YAl3N4 [Cm], Sn on Y's site, an ordered alloy by r2SCAN meta-GGA (remark: this charge state isn't settled) -> shortest Sn–N separation, defect charge 0 2.08 Å, off-centre displacement of the Sn atom at charge 0 0.23 Å
ordered In$_{0.125}$Al$_{0.875}$N [Cm], Sn$_\text{In}$ defect, an ordered alloy by HSE06 hybrid DFT (remark: this charge state isn't settled) -> shortest Sn–N separation, defect charge +1 2.01 Å, off-centre displacement of the Sn atom at charge +1 0.01 Å, shortest Sn–N separation, defect charge -1 2.11 Å, off-centre displacement of the Sn atom at charge -1 0.08 Å
beta-Si$_3$N$_4$, Sn$_\text{Si}$ defect by DD-RSH-CAM (remark: this charge state isn't settled) -> shortest Sn–N separation, defect charge +1 1.94 Å, off-centre displacement of the Sn atom at charge +1 0.11 Å, shortest Sn–N separation, defect charge 0 1.96 Å, off-centre displacement of the Sn atom at charge 0 0.08 Å, shortest Sn–N separation, defect charge -2 2.10 Å, off-centre displacement of the Sn atom at charge -2 1.77 Å